Computed values

At the r2SCAN level, an O atom (bonded to 4 In; 3.18 Å from the defect) at an O vacancy holding one H (charge +1; as H on metal; the missing O was bonded to 4 In; nearest metals In at 2.2 Å, In at 2.3 Å, In at 2.3 Å, In at 2.6 Å and In at 3.9 Å) in In$_2$O$_3$ in the amorphous phase (remark: such values missed their lab check; a learned potential made the glass; the sign means little, as η is near 1) shows a quadrupole coupling C_Q of ¹⁷O of -3.01 MHz and a field-gradient asymmetry η of 0.95.
According to r2SCAN, an O atom (bonded to 3 Ga; 3.06 Å from the defect) at an O vacancy (charge 0; the missing O was bonded to 3 Ga; nearest metals Ga at 1.6 Å, Ga at 1.8 Å, Ga at 2.1 Å, Ga at 3.1 Å and Ga at 3.3 Å) in Ga$_2$O$_3$ in the amorphous phase (remark: such values missed their lab check; a learned potential made the glass) has a quadrupole coupling C_Q of ¹⁷O of 4.84 MHz and a field-gradient asymmetry η of 0.60.
At the r2SCAN level, an O atom (bonded to 1 In, 1 Ga and 1 Zn; 3.54 Å from the defect) at interstitial H (charge +1; as a hydroxyl; nearest metals Zn at 2.3 Å, Zn at 2.4 Å, Zn at 2.8 Å, Zn at 2.9 Å and In at 2.9 Å) in amorphous phase of In-Ga-Zn-O with 1:3:6 cation stoichiometry (remark: such values missed their lab check; a learned potential made the glass) shows a quadrupole coupling C_Q of ¹⁷O of 5.47 MHz and a field-gradient asymmetry η of 0.74.
At the r2SCAN level, an O atom (of a hydroxyl; neighbours In at 2.24 Å (which has 6 O), In at 2.30 Å (6 O), In at 2.32 Å (5 O); H at 0.973 Å; 0.97 Å from the defect) at interstitial H (charge -1; as a hydroxyl; nearest metals In at 2.6 Å, In at 3.0 Å, In at 3.0 Å, In at 3.3 Å and In at 3.3 Å) in amorphous InZnO_x (In/Zn = 5/1) (remark: such values missed their lab check; a learned potential made the glass; the structure isn't a minimum in HSE06; it may ionize in a larger cell; metals trap two of the electrons, and in HSE06 such forms are almost never as stable as charge +1; includes a lasting rearrangement of the glass) shows a quadrupole coupling C_Q of ¹⁷O of -6.81 MHz and a field-gradient asymmetry η of 0.24.
At the r2SCAN level, an O atom (bonded to 4 Zn at 1.93 to 1.96 Å) in amorphous GaZnO_x (Ga/Zn = 1/5) (defect-free, quenched sample 6) (remark: such values missed their lab check; a learned potential made the glass; the sign means little, as η is near 1) shows a quadrupole coupling C_Q of ¹⁷O of 1.40 MHz and a field-gradient asymmetry η of 0.93.
At the r2SCAN level, an O atom (bonded to 4 Zn; 2.98 Å from the defect) (the higher in coupling of 2 such) at interstitial H (charge -1; as a hydroxyl; nearest metals Zn at 2.3 Å, Zn at 2.5 Å, Zn at 2.5 Å, Zn at 2.5 Å and In at 2.8 Å) in amorphous InZnO_x (In/Zn = 1/5) (remark: such values missed their lab check; a learned potential made the glass; it may ionize in a larger cell; metals trap two of the electrons, and in HSE06 such forms are almost never as stable as charge +1; includes a lasting rearrangement of the glass) shows a quadrupole coupling C_Q of ¹⁷O of 2.03 MHz and a field-gradient asymmetry η of 0.89.
According to r2SCAN, an O atom (bonded to 3 In and 1 Ga at 1.99 to 2.20 Å) in amorphous In-Ga oxide (In:Ga = 1:2) (defect-free, quenched sample 4) (remark: such values missed their lab check; a learned potential made the glass) has a quadrupole coupling C_Q of ¹⁷O of -1.41 MHz and a field-gradient asymmetry η of 0.78.
At the LAK on r²SCAN geometries level, an O atom (bonded to 1 In, 2 Ga and 1 Zn; 3.47 Å from the defect) at interstitial H (charge +1; as a hydroxyl; nearest metals Ga at 2.4 Å, Zn at 2.6 Å, Ga at 2.7 Å, Ga at 3.3 Å and In at 3.4 Å) in amorphous phase of In-Ga-Zn-O with 1:2:1 cation stoichiometry (remark: such values missed their lab check; a learned potential made the glass) shows a quadrupole coupling C_Q of ¹⁷O of 2.55 MHz.